Simulation summary

- ordered SrNiSn₁.₇₅Si₀.₂₅ [Cm]: DFT (PBEsol) mean distance from Si to its 3 nearest neighbours 2.521 Å, mean distance from Sn to its 3 nearest neighbours 2.634 Å
- ordered YAuSi₀.₅Ge₀.₅ [Cm]: DFT (r2SCAN) mean distance from Si to its 3 nearest neighbours 2.492 Å, mean distance from Ge to its 3 nearest neighbours 2.584 Å